Computed values

With DFT-PBE, we obtain for Mg3N8Si4Zn in R-3m an energy of mixing from ZnSiN2 and MgSiN2 in the R-3m structure of -4.260 meV/atom.